Calculated properties

[transition-state theory on HSE06-D3(BJ)//r2SCAN+rVV10] amorphous HfO2 with 6.7 OH/nm², trimethylindium adsorbed on a full inhibitor layer of (dimethylamino)trimethylsilane (bound by SiMe3(NMe2) + H* → SiC3H9* + C2H7N; 2.5 per nm²), 1.19 nm² supercell, gas pressure 10 Pa (remark: not checked against measurements; one patch of a glass that a learned potential made; with estimated vibrations): common logarithm of the fraction of sites occupied by the intact molecule at equilibrium at 250 °C, disregarding reactions = -9.0